DFT results

Calculations on the (111) ZrCuSi2 surface (#129) with RPBE yield an energy of hydrogen adsorption with the revised Perdew–Burke–Ernzerhof (RPBE) functional of -0.46 eV, an energy of nitrogen adsorption with the revised Perdew–Burke–Ernzerhof (RPBE) functional of -0.23 eV and a RPBE adsorption energy difference E_ads(H) − E_ads(N) of -0.227 eV.
With RPBE, we obtain for the (001) Nd2CoRuSi2 surface (#115) an energy of hydrogen adsorption with the revised Perdew–Burke–Ernzerhof (RPBE) functional of -0.053 eV, an adsorption energy of CO calculated with the RPBE functional of -1.06 eV and a RPBE adsorption energy difference ΔE_H − ΔE_CO of 1.01 eV.
With RPBE, we obtain for the (11-21) TmMgAu surface (#189) an energy of hydrogen adsorption with the revised Perdew–Burke–Ernzerhof (RPBE) functional of -0.74 eV.
Calculations on the (01-18) surface of Hf4CN3 (R-3m) with RPBE yield an energy of hydrogen adsorption with the revised Perdew–Burke–Ernzerhof (RPBE) functional of -0.39 eV, an energy of nitrogen adsorption with the revised Perdew–Burke–Ernzerhof (RPBE) functional of 0.01 eV and a RPBE adsorption energy difference E_ads(H) − E_ads(N) of -0.395 eV.
Calculations on the (001) surface of MnIr5 (P2/m) with RPBE yield an energy of hydrogen adsorption with the revised Perdew–Burke–Ernzerhof (RPBE) functional of -0.23 eV.
With RPBE, we obtain for the (010) Fe3Co7 surface (#12) an energy of hydrogen adsorption with the revised Perdew–Burke–Ernzerhof (RPBE) functional of -0.423 eV.
Calculations on the (021) LaPd surface (#63) (slab: large) with RPBE yield an energy of hydrogen adsorption with the revised Perdew–Burke–Ernzerhof (RPBE) functional of -0.691 eV.
With RPBE, we obtain for the (100) MnFe5Co6 surface (#71) an energy of hydrogen adsorption with the revised Perdew–Burke–Ernzerhof (RPBE) functional of -0.537 eV.
With RPBE, we obtain for the (001) BiIn3Te4 surface (#139) (remark: relaxed again to a volume 9% larger than its try's) an energy of hydrogen adsorption with the revised Perdew–Burke–Ernzerhof (RPBE) functional of 0.59 eV, an adsorption energy of OH calculated with the RPBE functional of 0.56 eV and a RPBE adsorption energy difference ΔE_H − ΔE_OH of 0.03 eV.
Calculations on the (100) Ag2HgGeTe2Se2 surface (#5) with RPBE (remark: relaxed again to a volume 12% larger than its try's) yield an energy of hydrogen adsorption with the revised Perdew–Burke–Ernzerhof (RPBE) functional of 0.69 eV.
With RPBE, we obtain for the (112) delta′-Ti2N surface (slab: large) an energy of hydrogen adsorption with the revised Perdew–Burke–Ernzerhof (RPBE) functional of -1.054 eV.
With RPBE, we obtain for the (110) CaAg5In surface (#119) (remark: relaxed again to a volume 8% larger than its try's) an energy of hydrogen adsorption with the revised Perdew–Burke–Ernzerhof (RPBE) functional of -0.02 eV, an adsorption energy of OH calculated with the RPBE functional of -0.53 eV and a RPBE adsorption energy difference ΔE_H − ΔE_OH of 0.51 eV.
Calculations on the (112) UCoGa5 surface (#123) (slab: large) with RPBE yield an energy of hydrogen adsorption with the revised Perdew–Burke–Ernzerhof (RPBE) functional of -0.13 eV, an energy of nitrogen adsorption with the revised Perdew–Burke–Ernzerhof (RPBE) functional of -0.97 eV and a RPBE adsorption energy difference E_ads(H) − E_ads(N) of 0.85 eV.
With RPBE, we obtain for the (110) V5Sb4 surface (#87) an energy of hydrogen adsorption with the revised Perdew–Burke–Ernzerhof (RPBE) functional of 0.499 eV.
Calculations on the (101) surface of Hf2Si (I4/mcm) (slab: large) with RPBE yield an energy of hydrogen adsorption with the revised Perdew–Burke–Ernzerhof (RPBE) functional of -0.90 eV.
Calculations on the (101) UCoGe surface (#62) with RPBE yield an energy of hydrogen adsorption with the revised Perdew–Burke–Ernzerhof (RPBE) functional of -0.46 eV, an adsorption energy of OH calculated with the RPBE functional of -1.51 eV and a RPBE adsorption energy difference ΔE_H − ΔE_OH of 1.04 eV.